Simulation summary

When diffusion of the interstitial N along the Σ5 (310)[001] symmetric tilt grain boundary in CsCl-type IrAl is calculated with RPBE (remark: not checked against measurements), the segregation energy referenced to the identical defect in bulk IrAl (negative values favor segregation) is -2.54 eV.

When diffusion of the Ir vacancy along the coincidence interface of IrAl(110) with Ta-terminated WC-type TaN(0001) (9:16 lattice match, 5.9° rotation, strains of -0.4% and -4.2% in TaN) is calculated with DFT-r2SCAN (remark: this method missed its lab check; an idealized interface), the segregation energy referenced to the identical defect in bulk IrAl (negative values favor segregation) is 0.89 eV.